DFT results

r2SCAN meta-GGA predicts that Pt substituting for Ir in IrPd3Al4 (space group R3) (1 in 4) has an a-axis lattice constant of 6.910 Å, a cell parameter along the c axis of 8.315 Å, an average nearest-neighbor distance at the 7-coordinate dopant site of 2.607 Å and a per-atom volume change ΔV/V0 of 0.200 %.
Stillinger-Weber (force field) predicts that tetragonal ordered Hg0.8Zn0.2S (space group I-4m2) (remark: without LO-TO splitting) has a top zone-centre optical mode of 430 cm⁻¹.
PET-OMat-S (machine-learned potential) gives the (0 0 1) surface plane of monoclinic Ta3Mo (space group P2_1/m) (11.0 Å film) a surface energy γ of 2.7 J m⁻².
r2SCAN meta-GGA predicts that the (10-10) surface plane of trigonal Zr3RuZn2 (space group P-3m1) (12.0 Å film) has an average nearest-neighbor distance of 2.768 Å, a geometric slab thickness excluding atomic radii of 11.04 Å and a minimum interatomic distance of 2.700 Å.
DFT-LDA predicts that a neutral missing Bi atom in trigonal AuNiBi2 (space group P-3m1) (36-atom cell) (remark: doubtful) has an electronic density of states near the Fermi level (within about 0.4 eV) of 0.519 states/eV per atom.
rSCAN predicts that the (1 0 1) surface plane of tetragonal Cs2TeCl4Br2 (space group I4/mmm) (12.2 Å film) (remark: doubtful: it includes the strain energy of another functional's geometry) has a surface energy γ of 0.1 J m⁻².
r2SCAN meta-GGA gives tetragonal MgAg2GeO4 (space group I-4) (remark: doubtful: the cell is unstable against strain in DFT) a Voigt–Reuss–Hill shear modulus of 11.52 GPa, a Hill Young's modulus EH of 33.33 GPa, a C11 of 123.7 GPa, a C12 of 112.0 GPa, a C13 of 92.72 GPa and a C33 of 108.6 GPa.
vdW-DF2 gives Hf3Zn2In (space group P4/mmm) an electronic density of states near the Fermi level (within about 0.4 eV) of 0.871 states/eV per atom.
MACE-MPA-0 (machine-learned potential) predicts that orthorhombic CuAgSn8 (space group C222) has an enthalpy of formation of 0.0 eV atom⁻¹.
HSE12 predicts that the (0 0 1) surface plane of perovskite yttrium scandate (8.1 Å film) has a theoretical minimum direct band gap of 5.537 eV.
HSE06 hybrid DFT gives the (010) surface of La5Ag4 (space group C2/m) (8.0 Å film) (remark: doubtful: it includes the strain energy of another functional's geometry) a surface energy γ of 0.7 J m⁻².
DFT (PBEsol) predicts that the (1 1 0) surface plane of Heusler MnRu2Sn (4.3 Å film) (remark: not the ground state; doubtful) has a spin polarisation in the vicinity of the Fermi level of 36.41 %.